Simulation summary

Formula	Symmetry	Functional	Result
YCuZnAl	F-43m	DFT-r2SCAN	yttrium 4d occupation number per atom 2.8; centroid of the occupied Y 4d PDOS (EF = 0) -2.81 eV; copper 3d occupation number per atom 9.7; centroid of the occupied Cu 3d PDOS (EF = 0) -3.47 eV; zinc 3d occupation number per atom 9.9; centroid of the occupied Zn 3d PDOS (EF = 0) -7.99 eV
Zr2Rh5ZnB2	P4/mbm	DFT-r2SCAN	zirconium 4d occupation number per atom 2.9; centroid of the occupied Zr 4d PDOS (EF = 0) -3.37 eV; rhodium 4d occupation number per atom 8.3; centroid of the occupied Rh 4d PDOS (EF = 0) -3.43 eV; zinc 3d occupation number per atom 10; centroid of the occupied Zn 3d PDOS (EF = 0) -7.21 eV
Zr3Ru	Immm	DFT-r2SCAN	zirconium 4d occupation number per atom 3.0; centroid of the occupied Zr 4d PDOS (EF = 0) -1.88 eV; ruthenium 4d occupation number per atom 7.4; centroid of the occupied Ru 4d PDOS (EF = 0) -2.61 eV
BaPd2Sn2	C2/m	DFT-r2SCAN	barium 5p occupation number per atom 6.0; centroid of the occupied Ba 5p PDOS (EF = 0) -13.69 eV; palladium 4d occupation number per atom 9.4; centroid of the occupied Pd 4d PDOS (EF = 0) -3.12 eV; tin 5s occupation number per atom 1.6; centroid of the occupied Sn 5s PDOS (EF = 0) -7.35 eV
Ca4NF5	Immm	DFT-r2SCAN	nitrogen 2p occupation number per atom 4.9; occupied N 2p band center relative to the valence band maximum -0.47 eV; fluorine 2p occupation number per atom 5.8; occupied F 2p band center relative to the valence band maximum -5.86 eV
TiCrIrGa	F-43m	DFT-r2SCAN	titanium 3d occupation number per atom 2.9; centroid of the occupied Ti 3d PDOS (EF = 0) -2.82 eV; chromium 3d occupation number per atom 5.1; centroid of the occupied Cr 3d PDOS (EF = 0) -2.46 eV; iridium 5d occupation number per atom 8.0; centroid of the occupied Ir 5d PDOS (EF = 0) -3.93 eV
Ba3MnNb2O9	P-3m1	r2SCAN+U	oxygen 2p occupation number per atom 5.1; occupied O 2p band center relative to the valence band maximum -3.24 eV
TlCoUS3	Cmcm	DFT-r2SCAN	thallium 6s occupation number per atom 1.9; centroid of the occupied Tl 6s PDOS (EF = 0) -5.49 eV; thallium 6p occupation number per atom 0.8; cobalt 3d occupation number per atom 7.6; centroid of the occupied Co 3d PDOS (EF = 0) -2.52 eV; uranium 6d occupation number per atom 2.5